compound; space group; system; theory; remark; result
Ni6In2C; Fm-3m; -; PET-OMat-S (machine-learned potential); -; "elastic tensor component C11 138.1 GPa; elastic tensor component C12 149.6 GPa; elastic tensor component C44 70.07 GPa"
Hg4Pb4Se7S; P3m1; -; PBEsol; -; atomic volume 28.7 Å³/atom
(0001) AuPd2Ca4 surface; R-3m; 8.1-Å-thick slab; PBEsol; -; work function φ 2.61 eV
Bi3SbTe6; P21/m; (010) surface, 6.5 Å film; HSE06; doubtful: it includes the strain energy of another functional's geometry; surface energy per unit area 0.33 J/m²